First-principles data

* cobalt impurity at the Σ5 (310)[001] symmetric tilt boundary in fcc copper, taking the place of copper atoms, 1.24 solute atoms per square nanometre: r2SCAN + Landauer transport (remark: this method missed its lab check on pure metals' clean boundaries; the functionals differ widely on the added resistance; what a magnetic solute adds depends strongly on the functional; may not be converged) specific resistance, ↑ spin channel only 0.297 fΩ m², spin-down specific resistance 0.307 fΩ m²